Calculated properties

compound	system	theory	remark	energy of segregation from the middle of the film (negative if exothermic) [eV per Gd]
freestanding Hf0.5Zr0.5O2 membrane with (111) faces and 6 cation layers, derived from the monoclinic P21/c polymorph	Hf/Zr alternating plane by plane, clean surfaces, 2 substitutional Gd at Hf sites with 1 O vacancy in a 49 Å² lateral cell, dopants in the second cation layer from the surface	r2SCAN+rVV10	this method missed its lab check	-0.631